We ran PBE on CoB [Pnma] (remark: doubtful) and found that its N(E) within ~0.2 eV of E_F is 0.172 states/eV per atom.
When V3Re [P4/mmm] (on the lattice of Mo3Re) is calculated with r2SCAN, the N(E) within ~0.2 eV of E_F is 1.307 states/eV per atom and the average v_F is 3.266 10⁵ m/s.
When ScNi5 [P6/mmm] (-2.4% strain applied along the [0001] axis) is calculated with RPBE, the N(E) within ~0.2 eV of E_F is 0.970 states/eV per atom, the spin polarisation of the electronic states near the Fermi level is -36.76 %, the maximum local spin moment is 0.408 Bohr magnetons, the strain energy is 6.677 meV atom⁻¹ and the stress along the uniaxial loading direction (positive for tension) is -6.389 GPa.
We ran LDA on Ag2CoAl [Fm-3m] (remark: doubtful) and found that its N(E) within ~0.2 eV of E_F is 0.832 states/eV per atom, its average v_F is 3.773 10⁵ m/s and its spin polarisation of the electronic states near the Fermi level is -36.88 %.
When ZrVS2Se2 [Pm] (+2% uniaxial strain along [001], other dimensions held) is calculated with LDA, the N(E) within ~0.2 eV of E_F is 0.597 states/eV per atom, the spin polarisation of the electronic states near the Fermi level is 54.57 % and the maximum local spin moment is 0.869 Bohr magnetons.
When Lu3NiGa5 [P-62m] (-0.5% strain applied along the [0001] axis) is calculated with PBEsol, the N(E) within ~0.2 eV of E_F is 0.272 states/eV per atom.
When In2GaSbAs2 [P3m1] (-1.6% strain applied along the [0001] axis) is calculated with PBE, the N(E) within ~0.2 eV of E_F is 0.067 states/eV per atom.
When MnFeCo3Ni3 [P-4m2] ((001) plane strained biaxially by +3.6%) is calculated with SCAN, the N(E) within ~0.2 eV of E_F is 0.671 states/eV per atom, the spin polarisation of the electronic states near the Fermi level is -56.49 % and the maximum local spin moment is 3.511 Bohr magnetons.
When HfNiSi4 [Amm2] (under an applied pressure of 4 GPa) is calculated with WC (remark: doubtful: it relaxed to a cell whose proportions differ from the given one's by over 8%), the N(E) within ~0.2 eV of E_F is 0.506 states/eV per atom.
We ran PBE on Ag5CuSb2 [Pmm2] and found that its N(E) within ~0.2 eV of E_F is 0.256 states/eV per atom.
When orthorhombic PdGe (-0.5% strain applied along the [100] axis) is calculated with PBE, the N(E) within ~0.2 eV of E_F is 0.278 states/eV per atom, the strain energy is 0.027 meV atom⁻¹ and the stress along the uniaxial loading direction (positive for tension) is -0.249 GPa.
When Nb3CrC2 [Cm] (using the Nb3WC2 cell parameters) is calculated with PBEsol, the N(E) within ~0.2 eV of E_F is 0.573 states/eV per atom and the maximum local spin moment is 0.126 Bohr magnetons.